Simulation summary

Q: What does Stillinger-Weber (force field) give for Cd3 Hg1 S1 Te3 (P3m1, trigonal)?
A: The Hill shear modulus is 21.27 GPa, the VRH-averaged elastic modulus E is 55.36 GPa, the elastic stiffness c11 is 76.11 GPa, the elastic stiffness c12 is 33.05 GPa, the elastic stiffness c13 is 29.77 GPa and the elastic stiffness c33 is 81.32 GPa.

Q: What does mTASK give for indium gallium aluminum oxide (In2GaAlO6) (P-6m2, hexagonal)?
A: The calculated Eg is 3.56 eV.

Q: What does DFT-HSE06 give for B1 Ga4 Sb5 (Imm2, orthorhombic) (remark: doubtful)?
A: The conduction-band effective mass is 0.07 m_0.

Task: estimate the DFT-HSE06 result for Al1 Ca3 Ga2 La3 Si3 (C2, monoclinic).
Answer: electronic DOS in a window of about ±0.4 eV centered on the Fermi energy 0.383 states/eV per atom